DFT results

AM05 predicts that the (11-20) surface of ZrMo2SiC4 [P3m1] (8.5 Å film) (remark: doubtful: it includes the strain energy of another functional's geometry) has a surface energy of 2.2 J/m².
r2SCAN meta-GGA predicts that the (110) surface of InPdPtY [F-43m, no. 216] (4.7 Å film) has a surface energy of 1.0 J/m².
CHGNet 0.3.0 (machine-learned potential) gives the (010) surface of TmNaS2O8 [P2_1/m, no. 11] (3.4 Å film) a surface energy of 0.4 J/m².
r2SCAN meta-GGA gives the (100) surface of AlCu2BSe4 [I-4, no. 82] (10.8 Å film) a surface energy of 0.9 J/m².
DFT (PBEsol) gives the (11-20) surface of Nb3TiC3 [R3m, no. 160] (4.6 Å film) a surface energy of 3.4 J/m².
r2SCAN meta-GGA gives the (100) surface of Ni3TlO6 [C2/m, no. 12] (9.4 Å film) a surface energy of 0.8 J/m².
SCAN+rVV10 predicts that the (110) surface of Ir2HfMg [P4/mmm, no. 123] (6.8 Å film) (remark: doubtful: it includes the strain energy of another functional's geometry) has a surface energy of 2.6 J/m².
DFT (PBEsol) predicts that the (100) surface of PtNa2Se2 [Cmc2_1, no. 36] (3.7 Å film) has a surface energy of 0.6 J/m².
BEEF-vdW predicts that the (11-20) surface of CaSrSi4 [P-3m1, no. 164] (3.9 Å film) (remark: doubtful: it includes the strain energy of another functional's geometry) has a surface energy of 0.8 J/m².
optB88-vdW predicts that the (100) surface of CdS [P4_2/mnm, no. 136] (10.6 Å film) (remark: doubtful: it includes the strain energy of another functional's geometry) has a surface energy of 0.4 J/m².
HSEsol predicts that the (010) surface of CuNiPdLa2 [P2_1/m, no. 11] (4.1 Å film) (remark: doubtful: it includes the strain energy of another functional's geometry) has a surface energy of 1.1 J/m².
HSEsol predicts that the (010) surface of PdIrSi2 [Pmc2_1, no. 26] (12.1 Å film) (remark: doubtful: it includes the strain energy of another functional's geometry) has a surface energy of 2.2 J/m².
r2SCAN+D3(BJ)-ATM gives the (001) surface of Al2O3 [P2_1/c, no. 14] (5.0 Å film) a surface energy of 1.2 J/m². In the lab, Al2O3 (phase not stated) shows a mean surface energy of 0.905 J/m² (face).
DFT (PBEsol) predicts that the (10-10) surface of Al6RuSi2 [P-62m, no. 189] (5.8 Å film) has a surface energy of 1.1 J/m².
r2SCAN meta-GGA gives the (11-20) surface of LiBeAs [P63mc] (3.8 Å film) a surface energy of 0.7 J/m².
BLYP gives the (001) surface of Pd8Pt2Rh [C2/m, no. 12] (5.9 Å film) (remark: doubtful: it includes the strain energy of another functional's geometry) a surface energy of 1.3 J/m².